DFT results

formula & symmetry & method & remark & ΔH_f [eV/atom] \\
\hline
orthorhombic GaAlPSb & #26 & HSE06 & - & -0.39 \\
hexagonal In3AsO4 & #173 & r²SCAN & - & -1.15 \\
In3Ga2As2P3 & R3m & PET-MAD-S 1.6+D3(BJ) (machine-learned potential) & - & -0.36 \\
tetragonal LaGa2Al2 & #139 & r²SCAN & - & -0.55 \\
monoclinic Ru2RhPt & #10 & HSE06 & doubtful: it includes the strain energy of another functional's geometry & 0.09 \\
cubic B4AsP3 & #215 & PET-OMAD-S (machine-learned potential) & - & -0.32 \\
CaRh3Ga2 & P6/mmm & r2SCAN+SOC & - & -0.70 \\
orthorhombic BeCdSn2Sb2As2 & #42 & MACE-MPA-0 (machine-learned potential) & - & -0.06 \\